Calculated properties

We ran DFT (PBEsol) on a selenium dopant on a chlorine site (SeCl) in Zn₂KBO₃Cl₂ (R32, #155) (1-in-8 replacement) and found that its substitutional energy is 3.1 eV.
When ordered Sn₀.₃₇₅Ge₀.₆₂₅ (Cm, #8) is calculated with DFT (PBE), the ΔHf is 0.1 eV/atom.
When a fluorine dopant on an oxygen site (FO) (site 2 of 3) in theta-aluminum oxide (with 5.56% fluorine) is calculated with HSE06@PBE, the theoretical largest eigenvalue gap in the neighborhood of the Fermi level is 3.999 eV, the theoretical energy of the lowest unoccupied state relative to the highest occupied state is 1.585 eV, the total spin moment per cell is 1 Bohr magnetons and the largest on-site spin moment is 0.120 Bohr magnetons. When undoped Al2O3 (θ, C2/m) is measured, the band gap is 7.4 eV.
We ran HSE03 on B₂PSb(11-20) surface (P3m1, #156) (6.9 Å slab) and found that its ionization potential (IP) is 5.1 eV.
When a neutral sulfur vacancy (VS) in B₂CS (R3m, #160) (28-atom supercell) is calculated with hybrid DFT (HSE06), the theoretical largest eigenvalue gap in the neighborhood of the Fermi level is 2.478 eV and the theoretical energy of the lowest unoccupied state relative to the highest occupied state is 2.478 eV.
We ran DFT (PBE) on Ni₂Fe₃ (C2/m, #12) and found that its average volume per atom is 11 Å³/atom.
When a germanium dopant on a silicon site (GeSi) (site 1 of 4) in PtTi₂ZrSi₄ (Pm, #6) (1-in-16 replacement) is calculated with DFT (PBEsol), the substitutional energy is 0.6 eV.
When NbTiCN(110) surface (P4/mmm, #123) (4.4 Å slab) is calculated with WC, the theoretical Eg is 0.0 eV.
We ran rSCAN on Cu₇Ag₂Au₃ (P-4m2, #115) (remark: doubtful: it includes the strain energy of another functional's geometry) and found that its ΔHf is 0.0 eV/atom.
We ran optB88-vdW on the (111) surface of Pd (Fm-3m) (6.8 Å film) and found that its density of states N(E) averaged over approximately EF ± 0.2 eV is 2.529 states/eV per atom.
When Ni₂HfSb (P6₃/mmc, #194) is calculated with MACE-MPA-0 (machine-learned potential), the ΔHf is -0.5 eV/atom.
We ran PBE0@PBE on a sheet of ordered Mg₀.₅Cd₀.₅I₂ (C2/m, #12) (1 ML) and found that its theoretical Eg is 4.0 eV.